DFT results

| Crystal | Space group | Theory | Result |
|---|---|---|---|
| monoclinic AgSiF₅ | C2/c | DFT (r2SCAN) | mean onsite force constant of the silver atoms 51 N/m; mean onsite force constant of the silicon atoms 613 N/m; mean onsite force constant of the fluorine atoms 193 N/m |
| AgC3N2H6S | P-1 | r2SCAN+rVV10 | mean onsite force constant of the silver atoms 54 N/m; mean onsite force constant of the carbon atoms 792 N/m; mean onsite force constant of the nitrogen atoms 675 N/m; mean onsite force constant of the hydrogen atoms 240 N/m; mean onsite force constant of the sulfur atoms 213 N/m |
| monoclinic barium zirconium oxide (BaZr₂O₅) | C2/m | DFT (r2SCAN) | mean onsite force constant of the barium atoms 87 N/m; mean onsite force constant of the zirconium atoms 384 N/m; mean onsite force constant of the oxygen atoms 179 N/m |
| Sr2Co(BO3)2 | C2/m | r2SCAN+U | mean onsite force constant of the strontium atoms 121 N/m; mean onsite force constant of the cobalt atoms 164 N/m; mean onsite force constant of the boron atoms 606 N/m; mean onsite force constant of the oxygen atoms 294 N/m |
| cubic CdO₂ | Pa-3 | DFT (r2SCAN) | mean onsite force constant of the cadmium atoms 139 N/m; mean onsite force constant of the oxygen atoms 201 N/m |
| orthorhombic Cu₂(OH)₃Cl | Pnma | DFT (r2SCAN) | mean onsite force constant of the copper atoms 201 N/m; mean onsite force constant of the oxygen atoms 393 N/m; mean onsite force constant of the hydrogen atoms 252 N/m; mean onsite force constant of the chlorine atoms 53 N/m |
| monoclinic strontium iron fluoride (SrFeF₅) | C2/c | r2SCAN+U | mean onsite force constant of the strontium atoms 134 N/m; mean onsite force constant of the iron atoms 342 N/m; mean onsite force constant of the fluorine atoms 107 N/m |
| tetragonal silver aluminum selenide (AgAl₅Se₈) | P-42m | r2SCAN+rVV10 | mean onsite force constant of the silver atoms 57 N/m; mean onsite force constant of the aluminum atoms 169 N/m; mean onsite force constant of the selenium atoms 137 N/m |